## InScSe2 (11-20) surface in R-3m, 3.9-Å-thick slab
DFT (LDA) results
IP: 5.62 eV

## BiSbSe5Sn2 (010) surface in Cm, 11.7-Å-thick slab
rVV10 results
IP: 4.68 eV

## Hf2TiSe6, neutral Hf-on-Ti antisite in a sheet, 36-atom cell
DFT-r2SCAN results
IP: 5.75 eV

## Ga5PSb4 (100) surface in Imm2, 6.3-Å-thick slab
HLE17 results
IP: 5.87 eV

## HfSeHBr, sheet
HISS results
remark: doubtful
IP: 7.06 eV

## Be2P4SiSn (100) surface in I-4, 10.5-Å-thick slab
DFT-HSE06 results
IP: 5.18 eV

## Mg2Cd2HgTe5 in Imm2, (100) surface, 9.2 Å film
DFT-HSE06 results
IP: 5.95 eV

## GeTe, isolated sheet
DFT (LDA) results
IP: 4.70 eV

## Ge2ZrF8 in C2/m, sheet, 3 layers
r2SCAN+rVV10 results
IP: 7.34 eV

## BaF6V (11-20) surface in R-3, 3.7-Å-thick slab
DFT-r2SCAN results
IP: 6.22 eV

## TeZn (010) surface in Pmmn, 13.2-Å-thick slab
DFT-PBEsol results
IP: 5.06 eV
expt.: TeZn (cubic): ionisation energy 5.76 eV (298 K, photoelectric threshold)

## Hf3Pt2Se10 in C2/m, sheet, 2 layers
HSE06+D3 results
IP: 5.80 eV

## CaTlTeI, Br substituting for I in a sheet, 1 in 9
DFT-HSE06 results
remark: doubtful
IP: 6.44 eV

## Al2AsInP2 (10-10) surface in P63mc, 3.5-Å-thick slab
DFT-PBEsol results
IP: 5.12 eV

## Al3PAs2 in C2, (100) surface, 17.8 Å film
DFT-r2SCAN results
IP: 5.68 eV

## chalcopyrite GeN2Zn (110) surface, 8.0-Å-thick slab
DFT-HSE06 results
IP: 6.50 eV

## BiCsF6Hg (11-20) surface in P312, 9.4-Å-thick slab
DFT (LDA) results
IP: 6.49 eV

## Si (110) surface in C2/m, 10.8 Å slab, dangling bonds saturated with H
mTASK results
IP: 5.58 eV

## S2Se6Sn3Ti in Cm, isolated sheet, 1 layer thick
MS-B86bl results
IP: 5.92 eV

## CoIrLaO6 (11-20) surface in P312, 5.0-Å-thick slab
DFT-r2SCAN results
IP: 6.34 eV

## CdNiF4, (010) film, about 10 Å thick ({110} on the underlying tetragonal axes)
HSEsol results
IP: 8.52 eV

## AlO3Sc, (010)-oriented film, thickness t ≈ 8 Å (ordered-cell indices), Y substitution at the outermost Sc sites
DFT-r2SCAN results
IP: 5.02 eV

## YI3 in R-3, sheet, 2 layers
rev-vdW-DF2 results
IP: 6.60 eV

## double perovskite IrLa2MgO6 (010) surface, 11.2-Å-thick slab
HISS results
remark: doubtful: this k-mesh is coarse for a metal
IP: 5.96 eV

## CsLiTiF6 in P312, (11-20) surface, 10.6 Å film
MS-B86bl results
IP: 6.59 eV

## Ag2Cu3F8 (110) surface in C2/m, 15.3-Å-thick slab
DFT-r2SCAN results
remark: doubtful: the cells may differ in a second way, such as a distortion that only some of them made, so their differences needn't come from the stated change
IP: 6.54 eV

## Cl3Rb (100) surface in P-1, 16.5-Å-thick slab
DFT-r2SCAN results
IP: 7.12 eV

## La2ZnTiO6 in P21/c, (010) surface, 8.4 Å film
r2SCAN+rVV10 results
IP: 6.08 eV

## Ga4NP2Sb (11-20) surface in P3m1, 9.5-Å-thick slab
DFT-HSE06 results
IP: 4.94 eV

## Hg4MgSTe4 (100) surface in I-4m2, 6.8-Å-thick slab
SG4 results
IP: 4.94 eV

## Bi2Sb2Se3Te3, neutral Bi-on-Te antisite defect (BiTe) (3-fold site) in a sheet, 20-atom supercell
HISS results
remark: doubtful
IP: 5.30 eV

## Y2SSeH2 in P-3m1, (11-20) surface, 9.4 Å film
r2SCAN+rVV10 results
IP: 5.13 eV